compound	symmetry	theory	shear modulus of elasticity [GPa]	Young modulus [GPa]
stannite Cu2CdGeSe4	I-42m	r2SCAN+rVV10	24	65
CuIn3P2Te2	Cmm2	r²SCAN	26	67
intermetallic Nb8Rh	R-3	r²SCAN	46	127
intermetallic TiTa3	Fm-3m	r²SCAN	43	118
CaMg2As2	P-3m1	r²SCAN	41	98
NaCHN4·H2O	Pmma	r2SCAN+rVV10	12	32
hafnium copper silicide (HfCu6Si2)	P4/mmm	r²SCAN	57	154
Pb6IrO12	R-3	GGA-PBEsol	33	92
perovskite DyVO3	-	r2SCAN+U	95	246
calcium scandium sulfide (CaSc2S4)	Pnma	r2SCAN+rVV10	42	107
CuAu-I ordered In0.5Ga0.5As	-	r2SCAN+rVV10	36	91
Fe3Pd4	I4/mmm	r²SCAN	68	181